Simulation summary

crystal & symmetry & case & functional & remark & result & measured \\
\hline
trigonal Ge4SiC & P3m1 & -3% equibiaxial strain in (0001), other strain components zero & r²SCAN & - & ⟨dNN⟩ 2.181 Å; shortest Ge nearest-neighbour distance 1.999 Å; longest Ge–neighbour distance in the first coordination sphere 2.382 Å & - \\
tetragonal WRu4Ag3 & I4/mmm & - & r2SCAN+rVV10 & - & formation enthalpy 0.55 eV per atom & - \\
monoclinic CsRbK4Br6 & C2/m & - & BEEF-vdW & doubtful: it includes the strain energy of another functional's geometry & formation enthalpy -1.96 eV per atom & - \\
triclinic Ba3CaW2O6F8 & P1 & - & GGA-PBEsol & doubtful & hole effective mass (harmonic mean over directions) 4.609 m_e & - \\
orthorhombic Ti2NbVSi4 & Pmmm & - & r²SCAN & - & formation enthalpy -0.43 eV per atom & - \\
tetragonal Co3Ni4 & I4/mmm & under uniaxial strain of +0.8% in the [001] direction & GGA-PBEsol & - & average volume per atom 10.4 A^3/atom & - \\
SrCaN4 & C2 & at 8 GPa & M11-L & - & density of states N(E) averaged over approximately EF ± 0.2 eV 0.423 states/eV per atom & - \\
orthorhombic ScSe5 & Cmcm & - & rev-vdW-DF2 & - & formation enthalpy -0.63 eV per atom & - \\
VMo2 & P21/m & - & MS0 & - & density of states N(E) averaged over approximately EF ± 0.2 eV 0.601 states/eV per atom; ΔE (vs. I4/mmm phase) 44.23 meV per atom & - \\
tetragonal PdCu2Al3 & P4/mmm & (001) plane strained biaxially by +0.8% & EAM (force field) & doubtful: it relaxed to a cell whose proportions differ from the given one's by over 8% & E_strained − E_unstrained 0.604 meV per atom; mean biaxial stress (tension positive) 0.803 GPa & - \\
CaLaGdCu6 & P6/mmm & - & HSE & doubtful: it includes the strain energy of another functional's geometry & ΔE vs. P-6m2 order 0.201 meV per atom & - \\
monoclinic WRu6 & C2/m & using the WMo6 cell parameters & GGA-PBEsol & - & density of states N(E) averaged over approximately EF ± 0.2 eV 1.108 states/eV per atom & - \\
ScVTa2O8 & P2 & - & HSEsol & - & largest on-site spin moment 1.850 μB & - \\
orthorhombic Li2TaNbO6 & Imm2 & - & AM05 & - & hole effective mass (harmonic mean over directions) 1.651 m_e & - \\
trigonal Sr3Al3Si2SbO14 & P321 & (0001) plane strained biaxially by +1.5% & GGA-PBEsol & - & average volume per atom 12.9 A^3/atom & - \\
orthorhombic Al2In2PAsSb2 & Amm2 & - & MS1 & - & average volume per atom 28.1 A^3/atom & - \\
tetragonal Ti4VIn3 & I4/mmm & under uniaxial strain of +2% in the [100] direction & HSE & - & average volume per atom 17.8 A^3/atom & - \\
trigonal TaMoSi3C5 & P3m1 & - & r²SCAN & - & formation enthalpy -0.05 eV per atom & - \\
tetragonal MgCdZn2S4 & I-42m & - & GGA-PBEsol & - & formation enthalpy -0.90 eV per atom & - \\
tetragonal CaTiO3 perovskite & - & under uniaxial strain of +1.6% in the [100] direction & r²SCAN & - & calculated band gap Eg 2.68 eV & unstrained CaTiO3 (perovskite): band gap = 3.5 eV (approximate value) \\
tetragonal SnZrO3 & P4mm & under uniaxial strain of -1% in the [110] direction & rSCAN & - & me* 0.34 m_e & - \\
rock-salt CoO & Fm-3m & (110) plane strained biaxially by -0.8% & GGA-PBEsol & not the ground state & Fermi velocity averaged over the Fermi surface 1.343 10⁵ m/s; spin polarization near EF -69.77 %; largest on-site spin moment 2.383 μB; E_strained − E_unstrained -0.634 meV per atom; mean biaxial stress (tension positive) 0.906 GPa & unstrained CoO (rock salt, Fm-3m): ordered moment = 3.8 μB (for Co) \\
tetragonal CuAl8 & I4/mmm & (001) plane strained biaxially by +2% & WC & - & calculated band gap Eg 0.00 eV & - \\
monoclinic BaSrZr2As4O16 & C2/m & - & HSE & - & calculated Eg (direct) 5.520 eV & - \\